Computed values

crystal & space group & system & functional & remark & result \\
\hline
Al5W & P6322, no. 182 & Co_W center, 12.5% Co & MN12-L & - & density of states within about 0.4 eV of the Fermi level 0.209 states/eV per atom \\
BiPd2Ca2 & C2/c, no. 15 & (010) surface, 5.6 Å film & r2SCAN+SOC & - & work function 3.50 eV \\
BaZn2InSn & P4/nmm & (100) surface, 9.3 Å film & vdW-DF-C09 & doubtful: it includes the strain energy of another functional's geometry & surface energy 1.02 J/m² \\
Hf2PtSe4Te2 & Cm & - & r2SCAN+D3(BJ) & doubtful & mean electron effective mass 1.56 electron masses \\
Ta2La5O12 & C2/m, no. 12 & - & MACE-MPA-0 (machine-learned potential) & - & elastic Debye temperature 348.1 K \\
Mn4IrPt3Sn4 & P-43m & - & PET-OMat-S (machine-learned potential) & - & formation energy -0.29 eV per atom \\
LuLiTe2 & R-3m, no. 166 & (11-20) surface, 6.3 Å film & DFT-LDA & - & ionization potential 4.66 eV \\
Ga3RhCa & I4mm, no. 107 & - & DFT (PBEsol) & - & lowest optical phonon at the zone centre (negative if imaginary) 83.50 cm⁻¹ \\
InYSe2 & R3m, no. 160 & In_Se[0] center (3-fold site), 28-atom cell & r2SCAN meta-GGA & - & largest spin moment on one atom 0.089 μB \\
SnCuCa & Pnma, no. 62 & In_Sn center, 1 in 8 & r2SCAN meta-GGA & - & lattice constant a 7.393 Å; lattice constant b 4.559 Å; lattice constant c 7.850 Å; mean distance from the doped site to its 4 nearest neighbours 2.736 Å; change in volume per atom 0.120 % \\
TaMoS3Se & Cm & - & HSE06+D3(BJ) & doubtful: it includes the strain energy of another functional's geometry & formation energy -1.06 eV per atom \\
Rh3LiNa2S6 & R-3, no. 148 & - & SOGGA & - & mean electron effective mass 0.36 electron masses \\
sulphotsumoite (Bi3Te2S) & - & Si_Bi center (next to 3 Bi), 1 in 18 & DFT-LDA & doubtful & net spin moment of the cell 0.000 μB; largest spin moment on one atom 0.000 μB \\
GdNbO4 (gadolinium orthoniobate) & C2/c, no. 15 & - & mBEEF & - & largest spin moment on one atom 6.823 μB \\
Cu6NiPt & C2/m, no. 12 & Pt_Cu[0] center (next to 8 Cu, 3 Ni and 1 Pt), 32-atom cell, from the pure elements & DFT (PBEsol) & - & formation energy -0.22 eV \\
AuNbTa & Ima2, no. 46 & - & DFT (PBEsol) & - & formation energy 0.10 eV per atom \\
Y4Bi3PS4 & I-42m & - & DFT (PBEsol) & doubtful & density of states within about 0.4 eV of the Fermi level 0.099 states/eV per atom; energy of mixing from YBiS and YPS in the P4/nmm structure 14.53 meV/atom \\
LaFI2 & - & Bi_La center in a sheet, 1 in 9 & HSE06 hybrid DFT & - & substitution energy 6.14 eV \\
Al3Mo2V2 & R-3m, no. 166 & W_Mo center, 1 in 8 & r2SCAN meta-GGA & - & lattice constant a 4.342 Å; lattice constant c 18.60 Å; mean distance from the doped site to its 14 nearest neighbours 2.840 Å; change in volume per atom 0.060 % \\
Pt3La3Ge & P-1, no. 2 & V_La[0] center (15-fold site), 28-atom cell, from the pure elements & SevenNet-0 (machine-learned potential) & - & formation energy 2.91 eV \\
TaTe4I & P-1 & P substituting for Te (site 3 of 4), 12.5% P & HSE06+D3(BJ) & - & theoretical gap between filled and empty levels 0.000 eV \\
ZrVAg & P4/nmm & Mo substituting for V, 1 in 8 & DFT (PBEsol) & - & substitution energy -0.22 eV \\
Hg4CdSe2Te3 & I-4m2, no. 119 & (100) surface, 4.5 Å film & HSEsol & - & theoretical smallest direct gap 1.768 eV \\
Bi5SbSe2Te7 & P1, no. 1 & P_Se center (next to 6 Bi), 1 in 4 & SCAN+rVV10 & - & substitution energy 1.63 eV \\